{"formula": "C₇H₁₂Cl₂O", "sg": "P1̄, #2", "xc": "r2SCAN+rVV10 shifted to the HSE06 gap", "refractive index at 589 nm (at 40° from b)": 1.57, "refractive index at 589 nm (at 44° from a)": 1.63, "refractive index at 589 nm (at 49° from a)": 1.65}
{"formula": "Li₄O₆PdSn", "sg": "C2, #5", "xc": "DFT (r2SCAN)", "electron density of states mass [m_e]": 3.1, "effective density of conduction states at 300 K [per cm³]": 1.4e+20, "distance to the next conduction band [eV]": 0.24, "hole mass [m_e]": 3.2, "hole density of states mass [m_e]": 6.8, "effective density of valence states at 300 K [per cm³]": 4.5e+20}
{"formula": "rubidium metaphosphate (RbPO₃)", "sg": "Cmcm, #63", "xc": "DFT (r2SCAN)", "electron mass (along b) [m_e]": 0.52, "electron mass (along a) [m_e]": 0.55, "electron mass (along c) [m_e]": 0.55}
{"formula": "Bi₂CaRh", "sg": "Cmcm, #63", "xc": "r2SCAN+rVV10", "mean Bader basin volume (Ca) [Å³]": 14.9, "mean Bader basin volume (Rh) [Å³]": 22.8, "mean Bader basin volume (Bi) [Å³]": 30.5}
{"formula": "BiPd₂", "sg": "Cmcm, #63", "xc": "DFT (r2SCAN)", "states at Fermi level with spin-orbit coupling [per eV per atom]": 0.51}
{"formula": "Cu₂NiPt", "sg": "C2/m, #12", "xc": "DFT (r2SCAN)", "elastic constant (C46) [GPa]": 17.7}
{"formula": "B₂Ir₅Mg₂Sn", "sg": "P4/mbm, #127", "xc": "DFT (r2SCAN)", "states at the Fermi level per eV per atom of its element (Ir 5d)": 0.15, "states at the Fermi level per eV per atom of its element (Sn 5s)": 0.005, "states at the Fermi level per eV per atom of its element (Sn 5p)": 0.073, "states at the Fermi level per eV per atom of its element (B 2p)": 0.069}
{"formula": "AuGe₂LaRh", "sg": "P4/nmm, #129", "xc": "DFT (r2SCAN)", "absorption of a small sphere in water (400 to 700 nm) [μm²/μm³]": 21, "absorption of a small sphere in water (700 to 1350 nm) [μm²/μm³]": 7.0}
{"formula": "Cr₃O₂₄P₆W", "sg": "P1, #1", "xc": "r2SCAN+U", "calculated least direct gap [eV]": 0.49, "calculated band gap with spin-orbit coupling [eV]": 0.49}
{"formula": "AlO₄ScZn", "sg": "Imma, #74", "xc": "DFT (r2SCAN)", "energy of formation [eV/atom]": -2.99}
{"formula": "As₂Ca₂P₃Pd₆", "sg": "I4/mmm, #139", "xc": "DFT (r2SCAN)", "energy of formation [eV/atom]": -0.75}
{"formula": "Hf₂MgNZr", "sg": "P4/mmm, #123", "xc": "DFT (r2SCAN)", "states at Fermi level with spin-orbit coupling [per eV per atom]": 0.60, "cohesive energy with spin-orbit coupling [eV/atom]": 5.57}
{"formula": "LaAu3Al", "sg": "P63/mmc", "xc": "DFT (r2SCAN)", "field gradient Vzz (La) [×10²¹ V/m²]": -4.54, "field gradient's asymmetry (La)": 0.00, "quadrupole coupling size (La) [MHz]": 22.6, "highest NQR line (La) [MHz]": 4.85, "field gradient Vzz (Al) [×10²¹ V/m²]": 0.35, "field gradient's asymmetry (Al)": 0.00}
{"formula": "Hf2MnNi9", "sg": "P4/mmm", "xc": "DFT (r2SCAN)", "electrons per atom (filled shells, Hf 5d)": 3.3, "band centre from the Fermi level (filled shells, Hf 5d) [eV]": -3.27, "electrons per atom (filled shells, Mn 3d)": 5.6, "band centre from the Fermi level (filled shells, Mn 3d) [eV]": -2.67, "electrons per atom (filled shells, Ni 3d)": 8.8, "band centre from the Fermi level (filled shells, Ni 3d) [eV]": -2.07}
{"formula": "CLaSnY₂", "sg": "P4/mmm, #123", "xc": "DFT (r2SCAN)", "unscreened plasma energy of free electrons [eV]": 3.08, "least unscreened plasma energy over polarisations [eV]": 2.93, "lowest plasmon [eV]": 13.56, "interband onset [eV]": 0.46, "sunlight absorbed by an opaque piece [%]": 55, "daylight through a 10 nm film [%]": 32}
{"formula": "Li2B6O9F2", "sg": "Cc", "xc": "DFT (r2SCAN)", "energy above hull [meV/atom]": 0.0, "cohesive energy [eV/atom]": 6.24, "density [g/cm³]": 2.22}
{"formula": "RaCm₂Si₂S₈", "sg": "Cc, #9", "xc": "r2SCAN+rVV10", "net moment [μB per formula unit]": 14, "magnetisation [T]": 0.51}
{"formula": "MnSn3Br6Cl2", "sg": "C2/m", "case": "119Sn Mössbauer spectrum", "xc": "r2SCAN+rVV10", "mean isomer shift against CaSnO3 or SnO2 [mm/s]": 4.26}
{"formula": "FeRh2IrO8", "sg": "Cmmm", "xc": "r2SCAN+U", "states at the Fermi level [per eV per atom]": 0.41}
{"formula": "Cs₄O₁₂PbU₃", "sg": "Im3̄m, #229", "xc": "DFT (r2SCAN)", "r2SCAN gap without the coupling [eV]": 2.17}
{"formula": "Ag₂In₆Sr", "sg": "P4/mmm, #123", "xc": "DFT (r2SCAN)", "resistivity times mean free path along worst axis [×10⁻¹⁶ Ω m²]": 32.7}
{"formula": "H₈K₃RbZn₂", "sg": "P3̄m1, #164", "xc": "DFT (r2SCAN)", "nearest neighbours (Zn–H) [Å]": 1.62, "nearest neighbours (K–H) [Å]": 2.50, "nearest neighbours (Rb–H) [Å]": 2.76}
{"formula": "O₈SnTi₃", "sg": "Immm, #71", "xc": "DFT (r2SCAN)", "elastic constant (C11) [GPa]": 478, "elastic constant (C12) [GPa]": 176, "elastic constant (C13) [GPa]": 150, "elastic constant (C22) [GPa]": 471, "elastic constant (C23) [GPa]": 13.6, "elastic constant (C33) [GPa]": 455}
{"formula": "Fe₂Sc₃Zr₂", "sg": "C2/m, #12", "xc": "DFT (r2SCAN)", "electrons per atom (filled shells, Sc 3d)": 1.9, "band centre from the Fermi level (filled shells, Sc 3d) [eV]": -1.28, "electrons per atom (filled shells, Zr 4d)": 3.2, "band centre from the Fermi level (filled shells, Zr 4d) [eV]": -1.52, "electrons per atom (filled shells, Fe 3d)": 6.9, "band centre from the Fermi level (filled shells, Fe 3d) [eV]": -2.00}
{"formula": "Zr2As2TeS", "sg": "Imm2", "xc": "DFT (r2SCAN)", "states at the Fermi level [per eV per atom]": 0.075}
{"formula": "LaPd₂Sc₂", "sg": "I4/mmm, #139", "xc": "DFT (r2SCAN)", "mean Bader charge (La) [e]": 1.34, "mean Bader charge (Sc) [e]": 1.37, "mean Bader charge (Pd) [e]": -2.03}
{"formula": "ordered Hf₀.₅Zr₀.₅S₂", "sg": "C2/m, #12", "xc": "r2SCAN+rVV10", "bulk over shear modulus": 1.82, "longitudinal sound speed [km/s]": 3.66, "transverse sound speed [km/s]": 2.06, "mean sound speed [km/s]": 2.30, "Debye temperature [K]": 240, "minimum lattice thermal conductivity [W/(m K)]": 0.53}
{"formula": "Br₈CoFe₂Tl", "sg": "P1, #1", "xc": "hybrid DFT (HSE06)", "calculated least direct gap [eV]": 1.61, "calculated band gap with spin-orbit coupling [eV]": 1.58}
{"formula": "HgMn(SeO4)2", "sg": "C2/m", "xc": "r2SCAN+U", "net moment [μB/atom]": 0.00}
{"formula": "Ac₂AgAu₃", "sg": "Pmm2, #25", "xc": "DFT (r2SCAN)", "nearest neighbours (Ag–Au) [Å]": 2.74, "nearest neighbours (Au–Au) [Å]": 2.79, "nearest neighbours (Ac–Au) [Å]": 3.38}
{"formula": "H₂I₄LaPu", "sg": "P6̄m2, #187", "xc": "hybrid DFT (HSE06)", "calculated band gap [eV]": 2.69}
{"formula": "Al₂Cu₄MnSc", "sg": "P4/mmm, #123", "xc": "DFT (r2SCAN)", "width of hyperbolic range [eV]": 0.00, "mean interband ε2 from 800 to 2500 nm": 30}